Calculated properties

Q: What does DFT (PBEsol) give for BiSF (space group P63mc)?
A: The mean atomic volume is 21.2 Å³ per atom.

Task: estimate the HSEsol result for InAl4PSb4 (space group I-4).
Answer: computed smallest direct gap 1.946 eV

Task: estimate the DFT-LDA result for the (001) Cd3O2Cl2 surface (space group P21/c) (d_slab = 6.0 Å) (remark: doubtful: it includes the strain energy of another functional's geometry).
Answer: E_surf 0.75 J/m^2

Q: What does DFT (PBEsol) give for Zr2MoO6 (space group C2/m)?
A: The largest local spin magnetic moment μ_spin is 1.593 Bohr magnetons.

Q: What does hybrid DFT (HSE06) give for the (0001) Sr3MnN3 surface (space group P63/m) (d_slab = 7.8 Å)?
A: The largest local spin magnetic moment μ_spin is 1.771 Bohr magnetons.

Q: What does GFN1-xTB (tight binding) give for a neutral platinum antisite on the niobium site (site 2 of 2) in a sheet of PtSnNb2S8 (36 atoms/cell)?
A: The N(E) within ~0.4 eV of E_F is 0.377 states/eV per atom.

Q: What does DFT (PBEsol) give for Ti4Ga2Sn3Ge3 (space group Cm)?
A: The E_f is -0.39 eV/atom.

Q: What does r2SCAN+D3(BJ) give for Ga2GeO5 (space group Cmcm) (remark: doubtful: it includes the strain energy of another functional's geometry)?
A: The E_f is -1.97 eV/atom.

Q: What does DFT (PBEsol) give for the (110) Sr2MgBi2 surface (space group Cmc21) (d_slab = 18.8 Å)?
A: The E_surf is 0.77 J/m^2.

Task: estimate the DFT-LDA result for phosphorus at the carbon position (next to 1 H) in ZnC4H2O4 (space group C2/c) (12.5% P substitution).
Answer: net μ_spin per cell 1 Bohr magnetons and largest local spin magnetic moment μ_spin 0.449 Bohr magnetons

Task: estimate the HISS result for the (11-20) InSnSb surface (space group P63mc) (d_slab = 8.5 Å).
Answer: computed E_g 0.00 eV

Task: estimate the DFT (PBEsol) result for brannerite UTi2O6 (remark: doubtful).
Answer: computed E_g 0.00 eV